We ran DD-RSH-CAM on the Ca_Sc defect in C-type scandium oxide (on the 8a site with 6 O neighbours at a mean 2.12 Å) (remark: the host's gap may be too wide; this method missed its lab check) and found that its (+2/+1) CTL above the VBM is 1.25 eV, its (+2/+1) CTL below the CBM is 6.03 eV, its (+1/-1) CTL above the VBM is 1.77 eV and its (+1/-1) CTL below the CBM is 5.51 eV.
We ran r2SCAN+rVV10 on r2SCAN geometries on an extra Co atom in amorphous La2O3 (mean over cells' lowest sites) (remark: not checked against measurements; a learned potential made the glass) and found that its (+2/+1) CTL above the VBM is 1.48 eV.